1. monoclinic zirconium dioxide, substitutional nickel on the zirconium site, charge 0, spin 1, about C1 symmetry, nucleus: Zr with 7 O at 2.05 to 2.28 Å, 3.87 Å from the atom with the most spin: PBEsol on HSE06 geometries (remark: hardly checked against measurements for such a metal; a lower, rearranged state exists; not a gapped ground state in this method; the isotropic part is numerically unsure by about 3 MHz; the isotropic part lacks core polarization) ⁹¹Zr Fermi contact term A_iso 3.43 MHz
2. ordered Hf0.5Zr0.5O2 in Pc, substitutional aluminum on the hafnium site complexed with substitutional titanium on the hafnium site, polar orthorhombic phase, Hf and Zr in alternate (001) planes, charge 0, spin 1/2, about C1 symmetry, nucleus: Zr with 7 O at 2.05 to 2.34 Å, 3.57 Å from the atom with the most spin: HSE06 (remark: a lower, rearranged state exists; the isotropic part is numerically unsure by about 3 MHz; the isotropic part lacks core polarization) ⁹¹Zr Fermi contact term A_iso 2.40 MHz